Computed values

Task: estimate the vdW-DF3-opt1 result for trigonal La10ZnAgPb6 (P-31m, #162).
Answer: cell volume per atom 31.1 Å3/atom

Q: What does PET-MAD-S 1.6 (machine-learned potential) give for triclinic Sr4Ca6Pd3Ir (P1, #1)?
A: The cell volume per atom is 31.7 Å3/atom.

Q: What does SCAN+rVV10 give for Zr2IClBr4 (Amm2)?
A: The cell volume per atom is 31.9 Å3/atom.

Q: What does DFT (PBEsol) give for monoclinic BaWN3 (C2/m, #12)?
A: The cell volume per atom is 16.6 Å3/atom.

Task: estimate the DFT (r2SCAN) result for rhombohedral PtCu6 (R-3m, #166).
Answer: cell volume per atom 12.1 Å3/atom

Q: What does DFT (r2SCAN) give for cubic LaRh3In4 (Im-3m, #229)?
A: The cell volume per atom is 20.0 Å3/atom.

Q: What does SevenNet-l3i5 (machine-learned potential) give for monoclinic Bi2InO4F (C2/m, #12)?
A: The cell volume per atom is 14.5 Å3/atom.

Task: estimate the vdW-DF3-opt2 result for Ru2Ni3Si5 (Cmmm).
Answer: cell volume per atom 11.8 Å3/atom

Task: estimate the PET-OMat-S (machine-learned potential) result for monoclinic KLi2ScSb2 (C2/m, #12).
Answer: cell volume per atom 26.0 Å3/atom

Task: estimate the DFT (LDA) result for monoclinic Mg4TeSeCl4 (C2/m, #12).
Answer: cell volume per atom 21.9 Å3/atom

Task: estimate the rev-vdW-DF2 result for Ti2S3Te (Pm).
Answer: cell volume per atom 21.1 Å3/atom

Q: What does DFT (PBEsol) give for monoclinic MoRu2 (C2/m, #12)?
A: The cell volume per atom is 14.0 Å3/atom.

Task: estimate the DFT (PBEsol) result for monoclinic Mo5Ag (C2/m, #12).
Answer: cell volume per atom 15.5 Å3/atom

Task: estimate the MACE-MPA-0 (machine-learned potential) result for tetragonal Zr2FePtSb2 (I-42d, #122).
Answer: cell volume per atom 20.2 Å3/atom

Task: estimate the DFT (LDA) result for Sc2AlSi2 (P4/mbm).
Answer: cell volume per atom 16.6 Å3/atom

Q: What does PET-OMat-S (machine-learned potential) give for tetragonal Ir2RhPt12 (I4/m, #87)?
A: The cell volume per atom is 15.4 Å3/atom.

Q: What does DFT (r2SCAN) give for monoclinic Ra2Mg2SbPH2 (Pm, #6)?
A: The cell volume per atom is 25.2 Å3/atom.

Q: What does DFT (r2SCAN) give for monoclinic MnCo2Ni12 (C2/m, #12)?
A: The cell volume per atom is 10.7 Å3/atom.

Task: estimate the PET-OMAD-S (machine-learned potential) result for tetragonal Ta3W2Ru (P4/mmm, #123).
Answer: cell volume per atom 16.2 Å3/atom

Task: estimate the DFT (PBEsol) result for cubic La4Po3Te (Pm-3m, #221).
Answer: cell volume per atom 34.4 Å3/atom

Q: What does r2SCAN+D4 give for Na3Sr3Sb2Bi (P-62m)?
A: The cell volume per atom is 32.1 Å3/atom.

Q: What does DFT (r2SCAN) give for rhombohedral Cs4ZnAs2 (R-3m, #166)?
A: The cell volume per atom is 45.9 Å3/atom.

Task: estimate the hybrid DFT (HSE06) result for triclinic Ca4GeTe3Se2 (P1, #1).
Answer: cell volume per atom 29.6 Å3/atom

Q: What does DFT (PBEsol) give for rhombohedral Hf3Ta3ZrV2 (R3, #146)?
A: The cell volume per atom is 18.3 Å3/atom.

Q: What does DFT (r2SCAN) give for hexagonal Mg3CuAl3Ge2 (P-62m, #189)?
A: The cell volume per atom is 17.2 Å3/atom.

Task: estimate the DFT (r2SCAN) result for SrCaZn2Si2 (P-3m1).
Answer: cell volume per atom 22.4 Å3/atom

Q: What does hybrid DFT (HSE06) give for TiNb2Ge (Cmcm)?
A: The cell volume per atom is 16.5 Å3/atom.

Task: estimate the r2SCAN+D3(BJ)-ATM result for Cu8Si (I4/mmm).
Answer: cell volume per atom 11.4 Å3/atom

Task: estimate the PET-OMat-S (machine-learned potential) result for cubic Ta3Nb9Cr4 (Pm-3m, #221).
Answer: cell volume per atom 16.7 Å3/atom

Task: estimate the hybrid DFT (HSE06) result for monoclinic Mn5BeTe6 (Cm, #8) (remark: not the ground state).
Answer: cell volume per atom 31.0 Å3/atom

Task: estimate the DFT (PBEsol) result for tetragonal Y2CdZnAs2O2 (P-4m2, #115).
Answer: cell volume per atom 17.6 Å3/atom

Q: What does rev-vdW-DF2 give for trigonal Ti2PtSe6 (P-31m, #162)?
A: The cell volume per atom is 22.0 Å3/atom.